SrCaPtAg (space group No. 5); LDA; density of states within about 0.4 eV of the Fermi energy: 0.428 states/eV per atom
Zr4CuPdAs6 (space group No. 121); r2SCAN+SOC; density of states within about 0.4 eV of the Fermi energy: 0.377 states/eV per atom